Computed values

LAK on r2SCAN geometries gives a Zn atom (bonded to 4 O; to 5 O without the defect; 2.37 Å from the defect) at an O vacancy (charge 0; the missing O was bonded to 2 In and 1 Zn; nearest metals In at 1.7 Å, In at 2.2 Å, Zn at 2.4 Å, In at 3.0 Å and In at 3.1 Å) in amorphous In-Ga-Zn-O (In:Ga:Zn = 2:1:3) (remark: such values missed their lab check; a learned potential made the glass; the sign means little, as η is near 1) a quadrupole coupling C_Q of ⁶⁷Zn of 37.8 MHz.
PBEsol on HSE06 geometries predicts that the Ca_Ga–F_N complex in GaN (charge 0, spin 1/2, about C1 symmetry, nucleus: N with 4 Ga at 1.93 to 1.96 Å, 1.96 Å from the atom with the most spin, the higher in isotropic coupling's size of 2 such) (remark: this charge is never the stable one) has an isotropic ¹⁴N hyperfine coupling a of 38.0 MHz, an axial ¹⁴N hyperfine coupling b (A∥ = a + 2b) of 3.81 MHz, a quadrupole coupling eQVzz/h of ¹⁴N of 0.11 MHz and a net spin on the atom (in its Voronoi cell) of 0.089 electrons.